First-principles data

formula	space group	system	theory	result
Mn6GaSnC2	P4/mmm	-	PBEsol	a-axis length 5.380 Å; c-axis length 3.802 Å; density 8.182 g cm⁻³; average nearest-neighbor distance ⟨dNN⟩ 2.056 Å
monoclinic P2TaNbO8	Pm	-	PBEsol	density 4.930 g cm⁻³; average nearest-neighbor distance ⟨dNN⟩ 1.803 Å; a-axis length 4.736 Å; unit-cell parameter b 3.074 Å; c-axis length 10.73 Å; cell angle beta (conventional cell) 90.98 degrees
NbMoO5	Amm2	+2.4% biaxial strain in the (001) plane	LDA	magnetization M 0.05 Bohr magnetons per atom
tetragonal Na2HgO2 (sodium mercury oxide)	I4/mmm	+2.4% biaxial strain in the (001) plane	WC	CBM effective mass 0.56 m_0